Calculated properties

Within r2SCAN+rVV10, Ti(0001) on MgO(110) (remark: this method failed a lab check: a work of adhesion's change between two substrates) is found to have a W$_{sep}$ of 2.89 J/m², an adhesion work (no more than twice the surface energy of the metal) of 2.89 J/m² and a θ$_c$ of 78.4 deg.

Within r2SCAN+rVV10, cubic Xe(100) on defect chalcopyrite ZnIn$_2$Te$_4$(001), lattice match 2 is found to have a W$_{sep}$ of 0.191 J/m², a shortest film–substrate distance of 3.78 Å and an interfacial dipole of -0.491 eV.

Within r2SCAN+rVV10, orthorhombic V$_2$MoO$_8$(010) on tetragonal Rb$_2$HgO$_2$(101) is found to have a W$_{sep}$ of 1.24 J/m² and a shortest film–substrate distance of 1.76 Å.

trigonal TiS$_2$(0001) on zircon-type HfSiO$_4$(100) was studied in r2SCAN+rVV10, where its W$_{sep}$ equals 0.396 J/m², its shortest film–substrate distance equals 2.89 Å and its interfacial dipole equals -0.212 eV.

cubic Rb$_2$O(100) on tetragonal Sr$_4$As$_2$O(001) was studied in r2SCAN+rVV10, where its W$_{sep}$ equals 0.887 J/m², its shortest film–substrate distance equals 2.44 Å and its interfacial dipole equals -4.96 eV.

P63/mmc Hf(0001) on Pnma PtSi(101) was studied in r2SCAN+rVV10, where its W$_{sep}$ equals 4.32 J/m², its shortest film–substrate distance equals 2.60 Å and its Φ(Hf) − Φ(PtSi) equals -0.393 eV.

rutile IrO$_2$(100) on β-Mo$_2$N(001), lattice match 3 was studied in r2SCAN+rVV10, where its W$_{sep}$ equals 3.96 J/m², its shortest film–substrate distance equals 1.91 Å and its Φ(IrO$_2$) − Φ(Mo$_2$N) equals 2.23 eV.

cubic TiN(100) on cubic NbO(100), lattice match 2 was studied in r2SCAN+rVV10, where its W$_{sep}$ equals 2.31 J/m², its shortest film–substrate distance equals 2.16 Å and its Φ(TiN) − Φ(NbO) equals -0.204 eV.

bilayer MgB$_2$Se$_6$ was studied in r2SCAN+rVV10 (remark: this method failed a lab check: work of separation), where its work of separation W$_{sep}$ equals 0.261 J/m².

antifluorite Na$_2$Te(111) on hexagonal perovskite Ba$_5$Ta$_4$O$_{15}$(0001) was studied in r2SCAN+rVV10, where its W$_{sep}$ equals 0.712 J/m², its shortest film–substrate distance equals 2.22 Å and its interfacial dipole equals 1.42 eV.

Within r2SCAN+rVV10, TiSi$_2$(111) (Fddd) on cubic BaO(100) (remark: this method failed a lab check: work of separation) is found to have a W$_{sep}$ of 1.09 J/m².

bcc Mo(111) on hexagonal BN(0001) was studied in r2SCAN+rVV10 (remark: this method failed a lab check: work of separation), where its W$_{sep}$ equals 0.445 J/m².

Within r2SCAN+rVV10, trigonal MgBr$_2$(0001) on trigonal AgScSe$_2$(0001), lattice match 2 is found to have a W$_{sep}$ of 0.378 J/m², a shortest film–substrate distance of 3.05 Å and an interfacial dipole of -0.573 eV.

Fm-3m Cu(111) on Fm-3m SrCl2(111) was studied in r2SCAN+rVV10 (remark: this method failed a lab check: work of separation), where its W$_{sep}$ equals 0.439 J/m².

cubic SrMnO$_3$(100) on orthorhombic Cd$_2$GeAs$_4$(001) was studied in r2SCAN+rVV10, where its W$_{sep}$ equals 1.41 J/m², its shortest film–substrate distance equals 2.19 Å and its interfacial dipole equals 1.73 eV.

Within r2SCAN+rVV10, tetragonal WO$_3$(001) on monoclinic BiVO$_4$(010) is found to have a W$_{sep}$ of 0.450 J/m², a shortest film–substrate distance of 2.57 Å and an interfacial dipole of -0.764 eV.